When an N DB with two Ga back bonds and one Al back bond near the Si3N4/Al0.25Ga0.75N interfaces on the polar faces (0.9 Å into the Al0.25Ga0.75N from interface 2, the N face, (000-1), of Al0.25Ga0.75N against Si3N4, total charge 0, reaction: N• + H2 → N-H + H) is calculated with hybrid DFT (HSE06) (remark: one path at one site in one model; the released atom ends up bonded, not free; an end point may not be fully relaxed; the path dips below its end; not checked against measurements), the ΔEFS vs. DB⁰ + H2(g) is -0.49 eV.
We ran hybrid DFT (HSE06) on an Si2=N• dangling bond near the Si3N4/Si(001) interface (4.4 Å into the amorphous Si3N4 from interface 1, total charge 0, reaction: N• + H2 → N-H + H) (remark: one path at one site in one model; the products have a lower arrangement; not checked against measurements) and found that its ΔEFS vs. DB⁰ + H2(g) is 0.16 eV.
When a Si dangling bond (backed by three Si, a centre of the Pb family) near the interface of SiO2 layer on Si0.75Ge0.25(110) strained to match silicon in-plane (0.9 Å into the Si0.75Ge0.25 from interface 1, total charge 0, reaction: Si• + H2 → Si-H + H) is calculated with DFT (r2SCAN) (remark: one path at one site in one model; the released atom ends up bonded, not free; the products have a lower arrangement; the same calculation in HSE06 missed its lab check), the ΔEFS vs. DB⁰ + H2(g) is 0.40 eV.
When a Ga dangling bond (backed by three N) near the interface of SiO2 on GaN(1-100) (0.7 Å into the GaN from interface 2, total charge 0, reaction: Ga• + H2 → Ga-H + H) is calculated with r²SCAN+rVV10 (remark: one path at one site in one model; the end was held apart, and is no minimum; not checked against measurements), the ΔEFS vs. DB⁰ + H2(g) is 1.18 eV.
When a threefold-coordinated Si atom with one dangling bond and three Si neighbours, near the interface between SiO2 and Si(001) (model no. 3) (0.8 Å into the Si from interface 2, total charge 0, reaction: Si• + H2 → Si-H + H) is calculated with HISS (remark: one path at one site in one model; the end is hardly a minimum; the same calculation in HSE06 missed its lab check), the ΔEFS vs. DB⁰ + H2(g) is 1.27 eV.
We ran r²SCAN+rVV10 on near-interface trivalent germanium (two Ge back bonds, one O back bond), Al2O3 on Ge(001) (0.3 Å into the Ge from interface 2, the lower (001) face of Ge against Al2O3, total charge 0, reaction: Ge• + H2 → Ge-H + H) (remark: one path at one site in one model; the released atom ends up bonded, not free; an end point may not be fully relaxed; not checked against measurements) and found that its ΔEFS vs. DB⁰ + H2(g) is 0.50 eV and its reaction energy from isolated reactants to isolated products is 1.72 eV.
When a threefold-coordinated C atom with one dangling bond and three Si neighbours, near the interface between Al2O3 and 4H-SiC(0001) (1.0 Å into the 4H-SiC from interface 2, the C face, (000-1), of 4H-SiC against Al2O3, total charge 0, reaction: among the atoms of C• + H2, a step that breaks C-H and Al-H and forms C-H, Al-H and Al-H) is calculated with RPBE (remark: one path at one site in one model; an end point may not be fully relaxed; the same calculation in HSE06 missed its lab check), the ΔEFS vs. DB⁰ + H2(g) is 1.01 eV and the reaction energy from isolated reactants to isolated products is 0.62 eV.
When a Ge dangling bond with three Ge back-bonds in the near-interface region of Ge(001) covered by GeO2 (0.9 Å into the Ge from interface 1, total charge 0, reaction: Ge• + H2 → Ge-H + H) is calculated with r²SCAN+rVV10 (remark: one path at one site in one model; the end is hardly a minimum; not checked against measurements), the ΔEFS vs. DB⁰ + H2(g) is 1.44 eV.
We ran RPBE on an N DB with three Al back bonds near the Al2O3/(0001) Al0.25Ga0.75N interface (1.1 Å into the Al0.25Ga0.75N from interface 2, the N face, (000-1), of Al0.25Ga0.75N against Al2O3, total charge 0, reaction: N• + H2 → N-H + H) (remark: one path at one site in one model; the H2 is bound to the site; the released atom ends up bonded, not free; not checked against measurements) and found that its ΔEFS vs. DB⁰ + H2(g) is 0.26 eV and its reaction energy from isolated reactants to isolated products is 0.01 eV.
We ran DFT (r2SCAN) on a dangling bond on a Ga atom back-bonded to two Sb and one O, near the interface between Al2O3 and GaSb(001) terminated by Ga (0.2 Å into the GaSb from interface 1, the upper cation-terminated (001) face of GaSb against Al2O3, total charge 0, reaction: Ga• + H2 → Ga-H + H) (remark: one path at one site in one model; the released atom ends up bonded, not free; the products have a lower arrangement; not checked against measurements) and found that its ΔEFS vs. DB⁰ + H2(g) is 0.66 eV.
When a Si dangling bond back-bonded to three N atoms near the interface of Si3N4 on the polar faces of GaN (1.0 Å into the amorphous Si3N4 from interface 2, the N face, (000-1), of GaN against Si3N4, total charge 0, reaction: Si• + H2 → Si-H + H) is calculated with hybrid DFT (HSE06) (remark: one path at one site in one model; the products have a lower arrangement; not checked against measurements), the ΔEFS vs. DB⁰ + H2(g) is 0.64 eV.
When a Si_3≡Si• defect near the interface of the HfO2/SiO2/Si(001) stack (0.6 Å into the Si from interface 4, the lower (001) face of Si against SiO2, total charge 0, reaction: Si• + H2 → Si-H + H) is calculated with DFT (r2SCAN) (remark: one path at one site in one model; the released atom ends up bonded, not free; an end point may not be fully relaxed; the path dips below its end; the same calculation in HSE06 missed its lab check), the ΔEFS vs. DB⁰ + H2(g) is 0.60 eV.
When a threefold-coordinated Si atom with one dangling bond and three C neighbours, near the interface between SiO2 and 4H-SiC(1-100) (0.2 Å into the 4H-SiC from interface 1, total charge 0, reaction: Si• + H2 → Si-H + H) is calculated with HISS (remark: one path at one site in one model; the end was held apart, and is no minimum; the same calculation in HSE06 missed its lab check), the ΔEFS vs. DB⁰ + H2(g) is 0.93 eV.
We ran LC-ωPBE on a Si dangling bond with three Si back-bonds in the near-interface region of Si(001) covered by Si2N2O (1.0 Å into the Si from interface 2, total charge 0, reaction: Si• + H2 → Si-H + H) (remark: one path at one site in one model; the released atom ends up bonded, not free; an end point may not be fully relaxed; the path dips below its end; the same calculation in HSE06 missed its lab check) and found that its ΔEFS vs. DB⁰ + H2(g) is 0.59 eV.